Computed values

* aqueous-phase [VO(OH)2(H2O)2], trigonal bipyramidal, doublet: B3LYP-D4/C-PCM with no outer waters highest harmonic frequency 3812 1/cm
* [TaO(OH)4(H2O)]⁻ dissolved in water, distorted octahedral, S = 0: B3LYP-D4/C-PCM with no outer waters highest harmonic frequency 3838 1/cm